Calculated properties

Crystal	Space group	Method	Result
Lu3Ir2Ge3	Cmcm	DFT-r2SCAN	mean net atomic charge of Lu from Bader analysis 1.67 e; mean net atomic charge of Ir from Bader analysis -1.63 e; mean net atomic charge of Ge from Bader analysis -0.59 e
Gd2Ni3Si5	Ibam	DFT-r2SCAN	mean net atomic charge of Gd from Bader analysis 1.53 e; mean net atomic charge of Ni from Bader analysis -0.77 e; mean net atomic charge of Si from Bader analysis -0.15 e
rhombohedral NaYbSe$_{2}$	R$\bar{3}$m	DFT-r2SCAN	mean net atomic charge of Na from Bader analysis 0.86 e; mean net atomic charge of Yb from Bader analysis 1.77 e; mean net atomic charge of Se from Bader analysis -1.32 e
triclinic C$_{15}$H$_{12}$Br$_{2}$O$_{3}$	P$\bar{1}$	r2SCAN+rVV10	mean net atomic charge of C from Bader analysis 0.18 e; mean net atomic charge of H from Bader analysis 0.08 e; mean net atomic charge of O from Bader analysis -1.17 e; mean net atomic charge of Br from Bader analysis -0.07 e